Formula  Space group  System  Theory  Remark  Thermoelectric power (TEP) at 900 K with doping of 1e+18 per cubic centimetre [uV/K]  Thermoelectric power (TEP) at 900 K with doping of 1e+19 per cubic centimetre [uV/K]  Thermoelectric power (TEP) at 900 K with doping of 1e+20 per cubic centimetre [uV/K]  Thermoelectric power (TEP) at 900 K with doping of 1e+21 per cubic centimetre [uV/K]
Ni2In-type strontium fluoride  -  holes  r²SCAN + spin-orbit coupling  -  845  647  449  253
GeIn2Te4  #121  electrons  HSE06 + spin-orbit coupling  -  -82  -143  -180  -64
Li2UMo2O10 (lithium uranium molybdenum oxide)  #2  holes  HSE06 + spin-orbit coupling  The holes are so heavy that they may hop rather than move in bands, which the calculation assumes  822  624  425  224
RbAu3Se2 (rubidium gold selenide)  #164  holes  HSE06 + spin-orbit coupling  -  619  422  235  88
BaSr5O6  C2/m  electrons  HSE06 + spin-orbit coupling  -  -658  -460  -265  -95
Ba3SiO  Pnma  electrons  HSE06 + spin-orbit coupling  -  -134  -334  -211  -86
huttonite (thorium silicate)  -  holes  r²SCAN + spin-orbit coupling  -  789  591  393  203
P3RhSi3  #4  holes  HSE06 + spin-orbit coupling  -  700  502  305  122